Computed values

Compound, Symmetry, Case, lab value, Functional, Remark, Result
Ir(111) slab with a p(2×2) array of O adatoms in threefold fcc positions (¼ monolayer), -, "C atom (in CH3; bonded to 3 H, and to O of the surface) of reacted AlMe2Cl (split into CH3AlCl (on Ir and O) and CH3 (on O)), adsorption density 0.98 nm⁻²", -, r2SCAN+rVV10, other products may be lower, shortest bond length C-H 1.09 Å; longest bond length C-H 1.10 Å; bond length C-O (to the surface) 1.43 Å; height above the adsorbate-free surface's top heavy atom 1.7 Å
the gas-phase reaction GeCl3(NHtBu) → GeCl3(NH2) + Me2C=CH2, -, -, -, PBE0-D3(BJ), not checked against measurements, activation enthalpy at 298 K (one step) 253.9 kJ/mol; activation entropy at 298 K and 1 bar (one step) 17 J/(mol K)
SiMe2Cl2 adsorbed on amorphous HfO2 with 6.7 OH per nm², -, "coverage 0.84 per nm², reacted: split into SiC2H6Cl (on O) and Cl (on Hf), 1 Si-Cl bond opened", -, RPBE-D3//r2SCAN+rVV10, "not checked against measurements; one small patch, and a learned potential made the glass; other products may be lower", reactive adsorption energy from the gas (negative if exothermic) -1.54 eV
the reaction SiHCl* → SiH* + Cl* on Si-terminated NbSi2(10-12), -, -, -, rev-vdW-DF2, not checked against measurements, reaction energy (each species adsorbed separately) -0.53 eV
formation of Al(CH3CH(CH2)CH3)3I* and Cu* from Al(CH3CH(CH2)CH3)3* and CuI* on the Al-terminated (001) facet of θ-phase CuAl2, -, -, -, rev-vdW-DF2, "this method missed its lab check; only an estimate, as no saddle converged; further bonds break past the saddle", activation barrier from the separately adsorbed reactants 1.55 eV
gaseous Cu(hfac)(vtms), -, name: (hexafluoroacetylacetonato)(vinyltrimethylsilane)copper, -, ωB97X-D3(BJ), -, zero-point energy 6.103 eV
aqueous oxidation of the Si-C bond of Si(OH)3-CH3 (a cluster model of a low-k organosilicate) by H2O2 with F⁻, -, "3 extra explicit H2O, preassociated etchant at 1 mol/L, multistep oxidation", -, ωB97M-V/SMD//B3LYP-D4, "this method missed its lab check; probably too high, as this functional overestimates saddles with a long O-O bond", "electronic energy of the second transition state relative to the separated reactants (C-O forms, Si-C breaks, O-O breaks and H transfer) 116.9 kJ/mol"
CH3C(CH3)O adsorbed on Si-terminated C49-TiSi2(021) (axes a < c < b), -, -, -, detailed balance with unit sticking on rev-vdW-DF2, this method missed its lab check on binding energies; the surface itself rearranges, log10 of the desorption rate constant in s⁻¹ (200 °C) 3.4; log10 of the desorption rate constant in s⁻¹ (300 °C) 6.1; log10 of the desorption rate constant in s⁻¹ (400 °C) 7.9
Ga2 La3 Ni4, "C2/m, No. 12", "r2SCAN-relaxed structure, b < c < a", -, HSE06, -, "product ρλ of resistivity and mean free path (constant mean free path, from the conductivity's mean over directions) 20.1 ×10⁻¹⁶ Ω m²"
zinc-blende InP, -, substitutional S impurity at the P site (S(P)), "InP (F-43m): defect level below the conduction band 7 meV, or 0.007 eV (for S, donor)", HSE06 + a hydrogenic model with r2SCAN's band mass, this method missed its lab check, transition level above valence band (+1/0) 1.42 eV; transition level below conduction band (+1/0) 0.00 eV
a-InGaZnO4 obtained at a quenching rate of 270 K ps⁻¹, -, "Ga atom (bonded to 5 O at 1.90 to 2.02 Å), quenched sample no. 6, free of defects", -, LAK on r2SCAN geometries, such values missed their lab check; a learned potential made the glass, quadrupole coupling C_Q of ⁷¹Ga 18.4 MHz
SnH(PH3)⁺ formation from gas-phase SnH2(PH3) (e⁻ + SnH2(PH3) → SnH(PH3)⁺ + H + 2e⁻), -, -, -, r2SCAN-D4//ωB97X-D3(BJ), not checked against measurements, thermochemical threshold energy at 0 K 9.16 eV